| Crystal | System | Functional | Remark | Result |
|---|---|---|---|---|
| amorphous phase of SrTiO₃ | reaction Ti-O + H2 → Ti-H + H-O of one molecule with one Ti-O bond, single site picked for low TS energy, d(Ti–O) = 1.79 Å, attacked Ti coordination 5 O, leaving O coordination 1 Ti + 3 Sr, angles to the bond at that O = 108°, 119°, 131° | PBE0-D3(BJ) on r²SCAN+rVV10 geometries | barely checked against measurements; a learned potential made the glass; other bonds change too; probably about 0.2 eV too low, to judge by coupled cluster on molecules; the search is unsure in glasses with a metal; reducing the cations instead may be far more favourable; includes the molecule's move from another atom, where it may react more easily; the attacked bond doesn't fully break | ΔE‡ relative to the molecule's lowest minimum beside the bond 0.41 eV |
| hydroxylated α-cristobalite SiO₂(101) with 4.9 single silanols per nm² | reaction O-VO(OiPr)2* + H2O → O-VO(OH)(OiPr)* + iPrOH (co-reactant's ligand exchange; following O-H* + VO(OiPr)3 → O-VO(OiPr)2* + iPrOH; the grafted V is bonded to one O of the surface), periodic surface cell, 1.63 nm² | HSE06-D3(BJ)//r²SCAN+rVV10 | r2SCAN+rVV10 missed its lab check on barriers; the reference surface relaxed to a lower form | forward reaction barrier from the adsorbed state 0.83 eV; saddle-point energy relative to the separated reactants 0.14 eV; reverse activation energy from the adsorbed products 0.64 eV; ΔE‡_overall, largest rise from any state to a subsequent one, desorption step included 1.02 eV |
| (110)-oriented silicon in which every top surface atom carries one H atom | etch step Cl2(g) → Cl (held as an anion, near the surface but with no covalent bond to it) + Cl (on the site's neighbour Si), with the surface's Si-Si parted, and Si-H formed (the first reaction of Cl2 near the Si-Si chain bond of (*Si)(*SiH)2SiH), supercell cross-section 1.25 nm² | rev-vdW-DF2//r²SCAN+rVV10 | r2SCAN+rVV10 missed its lab check on barriers; a lower path may exist; another bond may react more easily; the path was followed in a higher electronic state | ΔE‡ relative to the adsorbed reactants 0.65 eV; relative TS energy (separated reactants = 0) 0.43 eV; ΔE‡_rev 0.32 eV; effective activation energy E_a,eff (greatest rise from any state to any later state) 0.65 eV |
| H-terminated Si₀.₅Ge₀.₅(100)-(2×1) with one H per dimer atom | etch step (*Ge)(*Si)(*SiH)Ge(OH) + H2O(g) → (*Si)(*SiH)Ge(OH)2 + *GeH (H2O breaking the Ge-Ge back bond), Ge with O at 1.81 Å, Si at 2.40 and 2.47 Å and Ge at 2.45 Å in the initial state, 2.45 Å bond ruptured, 1.22 nm² per cell | HSE06-D3(BJ)//r²SCAN+rVV10 with a ωB97M-V cluster correction | r2SCAN+rVV10 missed its lab check on barriers; one random arrangement of the alloy | ΔE‡ relative to the adsorbed reactants 1.95 eV; relative TS energy (separated reactants = 0) 1.47 eV; ΔE‡_rev 0.91 eV |